Simulation summary

[harmonic phonons in HSE06 (as a correction to r2SCAN's)] SrGa2O4 (Pnma), element: Sr: root-mean-square displacement of Sr along one axis at 0 K by HSE06 = 0.0358 Å, root-mean-square displacement of Sr along one axis at 298 K by HSE06 = 0.066 Å
[harmonic phonons in HSE06 (as a correction to r2SCAN's)] SrIr₂O₄ (Pnma), element: Sr: root-mean-square displacement of Sr along one axis at 0 K by HSE06 = 0.036 Å, root-mean-square displacement of Sr along one axis at 298 K by HSE06 = 0.066 Å
[harmonic phonons in HSE06 (with PBEsol+U's Born charges)] Ba₄SrFeW₂O₁₂ (C2/m), element: Sr: root-mean-square displacement of Sr along one axis at 0 K by HSE06 = 0.0363 Å, root-mean-square displacement of Sr along one axis at 298 K by HSE06 = 0.073 Å